Calculated properties

r2SCAN+rVV10 gives the etch step (*O)SiF3 + HF(g) + NH3(g) → *OH + NH3(g) + SiF4(g) (HF breaking the last Si-O back bond, with NH3 as the proton's relay; once the site has reacted with 2 HF) on α-cristobalite SiO2(101) with 4.9 ≡Si-OH per nm² (one OH per surface Si bearing it) (1.63 nm² supercell) a length of the O–H bond formed in the reaction, in the product geometry of 0.98 Å.